DFT results

crystal & case & functional & remark & Ge 3d5/2 core ionization energy (relative to the vacuum level of the surface with no adsorbate, calibrated using one experimental peak) [eV] & ΔE$_{B}$(Ge 3d5/2) relative to the substrate line [eV] & Ge 3d5/2 CLS in the initial-state approximation, relative to the substrate peak [eV] & final-state contribution to the Ge 3d5/2 core-level shift relative to the substrate peak [eV] \\
\hline
bare Ge(100), with buckled dimers (p(2×2)) & surface Ge atom (bonded to 3 Ge, and to Hf of the adsorbate; 0.2 Å below the adsorbate-free surface's top heavy atom; one of 2 alike) beside the adsorbed product of the step Hf(NEtMe)4 → Hf(NEtMe)3* + NEtMe*, coverage 0.78 per nm² & r²SCAN ΔSCF on r²SCAN+rVV10 geometries & its lab check passed, but had no case like this; a 3p hole stands in for the 3d one; the product may have lower forms & 33.38 & -0.42 & -0.38 & -0.04 \\